formula; space group; lab value; theory; remark; result
Bi3AsS6; No. 36; -; HSE06; -; "high-frequency dielectric constant 10.7; refractive index n 3.28; optical birefringence 0.171; sub-bandgap reflectance 0.283; electronic polarisability 46.6 Å³ per formula unit"
HoBi2O4Cl; No. 123; -; HSE06; -; "high-frequency dielectric constant 4.85; refractive index n 2.20; optical birefringence 0.141; sub-bandgap reflectance 0.141; electronic polarisability 17.8 Å³ per formula unit"
C6H8BKN4; Cmc21; -; r2SCAN and r2SCAN+rVV10; -; "high-frequency dielectric constant 2.57; ε_ion 0.77; refractive index n 1.60; optical birefringence 0.059; sub-bandgap reflectance 0.054; electronic polarisability 17.1 Å³ per formula unit"
BiHP4O12; No. 2; -; r2SCAN; -; "high-frequency dielectric constant 2.83; ε_ion 5.41; refractive index n 1.68; optical birefringence 0.044; sub-bandgap reflectance 0.065; electronic polarisability 20.8 Å³ per formula unit"
CaBi2PtO6; No. 146; -; r2SCAN; -; "high-frequency dielectric constant 6.20; ε_ion 45.9; refractive index n 2.49; optical birefringence 0.053; sub-bandgap reflectance 0.182; electronic polarisability 21.5 Å³ per formula unit"
HfSnF6; No. 225; -; HSE06; -; "high-frequency dielectric constant 2.18; refractive index n 1.47; optical birefringence 0.000; sub-bandgap reflectance 0.037; electronic polarisability 11.5 Å³ per formula unit"
K3Gd(BH4)6; No. 14; -; HSE06; -; "high-frequency dielectric constant 2.51; refractive index n 1.59; optical birefringence 0.009; sub-bandgap reflectance 0.051; electronic polarisability 28.7 Å³ per formula unit"
Ba5Mo2O10; No. 9; -; r2SCAN+U and PBEsol+U; -; "high-frequency dielectric constant 4.83; ε_ion 19.8; refractive index n 2.20; optical birefringence 0.083; sub-bandgap reflectance 0.140; electronic polarisability 38.2 Å³ per formula unit"
magnesiotaaffeite-2N'2S (Mg3BeAl8O16); -; refractive index = 1.72 (taaffeite, at 589 nm, mean index), size of the birefringence = 0.004 (taaffeite, single crystal, natural gem); HSE06; -; "high-frequency dielectric constant 2.89; refractive index n 1.70; optical birefringence 0.004; sub-bandgap reflectance 0.067; electronic polarisability 23.6 Å³ per formula unit"
SrCaCu2F8; I-4; -; r2SCAN and HSE06; -; "high-frequency dielectric constant 2.24; ε_ion 5.97; refractive index n 1.50; optical birefringence 0.049; sub-bandgap reflectance 0.040; electronic polarisability 11.3 Å³ per formula unit"
Ba2W3O10; No. 12; -; HSE06; -; "high-frequency dielectric constant 6.09; refractive index n 2.47; optical birefringence 0.507; sub-bandgap reflectance 0.179; electronic polarisability 30.7 Å³ per formula unit"
CuPtF6; No. 2; -; r2SCAN and HSE06; -; "high-frequency dielectric constant 2.94; ε_ion 2.05; refractive index n 1.71; optical birefringence 0.046; sub-bandgap reflectance 0.069; electronic polarisability 9.08 Å³ per formula unit"
Ag3AsO4; No. 161; -; HSE06; -; "high-frequency dielectric constant 4.04; refractive index n 2.01; optical birefringence 0.001; sub-bandgap reflectance 0.113; electronic polarisability 13.9 Å³ per formula unit"
HfZrON2; No. 107; -; r2SCAN; -; "high-frequency dielectric constant 5.12; ε_ion 8.00; refractive index n 2.26; optical birefringence 0.378; sub-bandgap reflectance 0.150; electronic polarisability 12.1 Å³ per formula unit"
As2P; No. 12; -; HSE06; -; "high-frequency dielectric constant 9.44; refractive index n 3.07; optical birefringence 0.711; sub-bandgap reflectance 0.259; electronic polarisability 13.6 Å³ per formula unit"
Ag2AsOF5; No. 44; -; HSE06; -; "high-frequency dielectric constant 2.23; refractive index n 1.49; optical birefringence 0.036; sub-bandgap reflectance 0.039; electronic polarisability 10.7 Å³ per formula unit"
CaMn(HAsO4)2·2H2O; No. 2; refractive index = 1.642 (fluckite, at 589 nm, greatest principal value); r2SCAN+U+rVV10 and HSE06; -; "high-frequency dielectric constant 2.64; ε_ion 3.89; refractive index n 1.63; optical birefringence 0.030; sub-bandgap reflectance 0.057; electronic polarisability 18.1 Å³ per formula unit"
double perovskite La2NiPtO6; -; -; r2SCAN+U and HSE06; -; "high-frequency dielectric constant 5.34; ε_ion 12.8; refractive index n 2.31; optical birefringence 0.028; sub-bandgap reflectance 0.157; electronic polarisability 17.6 Å³ per formula unit"
InAlF6; No. 163; -; r2SCAN; -; "high-frequency dielectric constant 2.15; ε_ion 3.41; refractive index n 1.47; optical birefringence 0.014; sub-bandgap reflectance 0.036; electronic polarisability 6.35 Å³ per formula unit"
C6H15BrN3NaO3; No. 159; -; r2SCAN and r2SCAN+rVV10; -; "high-frequency dielectric constant 2.69; ε_ion 1.40; refractive index n 1.64; optical birefringence 0.032; sub-bandgap reflectance 0.059; electronic polarisability 20.7 Å³ per formula unit"
NaEu(C2O4)(SO3)·3H2O; No. 2; -; HSE06; -; "high-frequency dielectric constant 2.55; refractive index n 1.60; optical birefringence 0.065; sub-bandgap reflectance 0.053; electronic polarisability 18.0 Å³ per formula unit"
CaSbF5; No. 14; -; HSE06; -; "high-frequency dielectric constant 2.47; refractive index n 1.57; optical birefringence 0.061; sub-bandgap reflectance 0.049; electronic polarisability 7.96 Å³ per formula unit"
MgZnNiF6; No. 163; -; HSE06; -; "high-frequency dielectric constant 2.25; refractive index n 1.50; optical birefringence 0.018; sub-bandgap reflectance 0.040; electronic polarisability 6.90 Å³ per formula unit"
InAlCl4; Pnma; -; HSE06; -; "high-frequency dielectric constant 3.07; refractive index n 1.75; optical birefringence 0.051; sub-bandgap reflectance 0.075; electronic polarisability 16.5 Å³ per formula unit"
Bi3GaO6; No. 36; -; r2SCAN; has imaginary modes; "high-frequency dielectric constant 5.62; refractive index n 2.37; optical birefringence 0.076; sub-bandgap reflectance 0.165; electronic polarisability 22.3 Å³ per formula unit; highest polar LO phonon frequency 680 1/cm"
CaMg4S5; No. 12; -; r2SCAN; -; "high-frequency dielectric constant 4.89; ε_ion 10.2; refractive index n 2.21; optical birefringence 0.006; sub-bandgap reflectance 0.142; electronic polarisability 25.2 Å³ per formula unit"
BaWO4-II; -; BaWO4 (tetragonal, I41/a): refractive index = 1.84 (at 1064 nm); HSE06; -; "high-frequency dielectric constant 3.80; refractive index n 1.95; optical birefringence 0.083; sub-bandgap reflectance 0.104; electronic polarisability 10.3 Å³ per formula unit"
K2NaMnF6; No. 139; -; r2SCAN+U and HSE06; has imaginary modes; "high-frequency dielectric constant 2.06; refractive index n 1.44; optical birefringence 0.033; sub-bandgap reflectance 0.032; electronic polarisability 8.87 Å³ per formula unit; highest polar LO phonon frequency 644 1/cm"
Ba3La2(CO3)5F2; No. 12; -; r2SCAN; -; "high-frequency dielectric constant 2.96; ε_ion 7.77; refractive index n 1.72; optical birefringence 0.155; sub-bandgap reflectance 0.070; electronic polarisability 34.2 Å³ per formula unit"
Ba3LaInO6; No. 167; -; HSE06; -; "high-frequency dielectric constant 3.89; refractive index n 1.97; optical birefringence 0.064; sub-bandgap reflectance 0.107; electronic polarisability 22.9 Å³ per formula unit"
NaBr·2H2O; No. 14; refractive index = 1.5128 (at 589 nm, least principal value); r2SCAN and r2SCAN+rVV10; -; "high-frequency dielectric constant 2.36; ε_ion 2.45; refractive index n 1.54; optical birefringence 0.020; sub-bandgap reflectance 0.045; electronic polarisability 7.52 Å³ per formula unit"
La3CoSiS7; No. 173; -; HSE06; -; "high-frequency dielectric constant 6.32; refractive index n 2.51; optical birefringence 0.018; sub-bandgap reflectance 0.186; electronic polarisability 40.7 Å³ per formula unit"